DFT results

According to transition-state theory on rev-vdW-DF2//r2SCAN+rVV10, the reaction Zn (adatom) + Al (top layer) → Zn (top layer) + Al (adatom) (an adatom's exchange into the top layer) on clean AlN(10-10) (1.23 nm² cell) (remark: not checked against measurements) has a log₁₀ of the first-order rate constant for barrier crossing at 1100 °C, in s⁻¹ of 4.7, a log₁₀ of the first-order rate constant for barrier crossing at 1350 °C, in s⁻¹ of 6.0 and a log₁₀ of the first-order rate constant for barrier crossing at 1600 °C, in s⁻¹ of 6.9.
At the transition-state theory on HSE06-D3(BJ)//r2SCAN+rVV10 with a ωB97M-V cluster correction level, the etch step (*Si)(*SiH)2SiF + HF(g) + HF(g) → (*SiH)2SiF2 + *SiH + HF(g) (HF breaking the Si-Si back bond, with a second HF as the proton's relay) on H-Si(110) surface with each top Si atom singly terminated (1.25 nm² supercell) (remark: r2SCAN+rVV10 missed its lab check on barriers) shows a log base 10 of the per-second reaction rate constant of the adsorbed species at 25 °C of -19.3, a log base 10 of the per-second reaction rate constant of the adsorbed species at 250 °C of -5.6 and a log base 10 of the per-second reaction rate constant of the adsorbed species at 600 °C of 1.8.
According to transition-state theory on r2SCAN+rVV10, the etch step (*O)3Si(OH) + HF(g) + H2O(g) → (*O)3SiF + H2O(g) + H2O(g) (HF replacing OH, with H2O as the proton's relay) on a-SiO2 slab carrying 1.4 free OH per nm² of surface (initial d(Si-O) = 1.62, 1.64, 1.64, 1.66 Å at the reacting Si, 1.62 Å bond broken, cell area 1.45 nm²) (remark: this method missed its lab check on barriers; a lower adsorbed state, with the proton already passed, may exist; one patch of a glass that a learned potential made; one site of one small amorphous model; other bonds change too; the products lie above the transition state; the surface is metastable, as it has a lower form) has a log base 10 of the per-second reaction rate constant of the adsorbed species at 25 °C of 0.7, a log base 10 of the per-second reaction rate constant of the adsorbed species at 250 °C of 5.4 and a log base 10 of the per-second reaction rate constant of the adsorbed species at 600 °C of 7.9.
At the transition-state theory on RPBE//r2SCAN+rVV10 level, the reaction H2O → OH* + H* (dissociative adsorption) on W(110) clean surface (surface cell area 1.13 nm²) (remark: r2SCAN+rVV10 missed its lab check on barriers) shows a log10[k(100 °C)/s⁻¹], starting from the adsorbed state of 6.3, a log10[k(200 °C)/s⁻¹], starting from the adsorbed state of 7.5, a log10[k(300 °C)/s⁻¹], starting from the adsorbed state of 8.4 and a log10[k(400 °C)/s⁻¹], starting from the adsorbed state of 8.9.
At the transition-state theory on HSE06-D3(BJ)//r2SCAN+rVV10 level, the etch step (*Ge)3GeCl + H2O(g) + H2O(g) → (*Ge)3Ge(OH) + HCl(g) + H2O(g) (H2O replacing Cl, with a second H2O as the proton's relay) on Ge(111), with one Cl on each top Ge atom (1.25 nm² cell) (remark: r2SCAN+rVV10 missed its lab check on barriers; a lower path may exist; the products lie above the transition state) shows a log base 10 of the per-second reaction rate constant of the adsorbed species at 25 °C of -4.9, a log base 10 of the per-second reaction rate constant of the adsorbed species at 250 °C of 0.9 and a log base 10 of the per-second reaction rate constant of the adsorbed species at 600 °C of 4.0.
According to transition-state theory on ωB97M-V//r2SCAN+rVV10, the reaction O-ZnEt* + N2O → O-Zn(OEt)* + N2 (oxidant's insertion; following O-H* + ZnEt2 → O-ZnEt* + C2H6; the grafted Zn is bonded to one O and one OH of the surface) on hydroxylated wurtzite ZnO(0001), with 5.6 bridging OH per nm² (1.08 nm² cell) (remark: not checked against measurements; a structure isn't fully relaxed; the polar slab has an unscreened field) has a log10[k(300 °C)/s⁻¹], starting from the adsorbed state of -4.1 and a log10[k(400 °C)/s⁻¹], starting from the adsorbed state of -1.6.
At the transition-state theory on HSE06-D3(BJ)//r2SCAN+rVV10 level, the reaction Cl* + H* → HCl(g) (recombinative desorption) at neighbouring atoms of two dimers in one row (Si-Cl and Sn-H) on otherwise H-covered Si(001)-2×1 (2.36 nm² cell) (remark: r2SCAN+rVV10 missed its lab check on barriers; the products lie above the transition state; the saddle may be that of another motion) shows a log₁₀ of the first-order rate constant for barrier crossing at 400 °C, in s⁻¹ of -2.3, a log₁₀ of the first-order rate constant for barrier crossing at 600 °C, in s⁻¹ of 1.5, a log₁₀ of the first-order rate constant for barrier crossing at 800 °C, in s⁻¹ of 4.0 and a log₁₀ of the first-order rate constant for barrier crossing at 1000 °C, in s⁻¹ of 5.7.
At the transition-state theory on rev-vdW-DF2//r2SCAN+rVV10 level, the reaction SiH2CH3* + H* → SiH2* + CH4(g) (elimination from an adsorbed fragment; the group's CH3 leaves with the other site's H) at neighbouring atoms of two dimers in one row (Ge-SiH2CH3 and Ge-H) on otherwise H-saturated Si(001)(2×1) (surface cell area 2.36 nm²) (remark: not checked against measurements) shows a log₁₀ of the first-order rate constant for barrier crossing at 400 °C, in s⁻¹ of -4.6, a log₁₀ of the first-order rate constant for barrier crossing at 600 °C, in s⁻¹ of -0.6, a log₁₀ of the first-order rate constant for barrier crossing at 800 °C, in s⁻¹ of 1.9 and a log₁₀ of the first-order rate constant for barrier crossing at 1000 °C, in s⁻¹ of 3.6.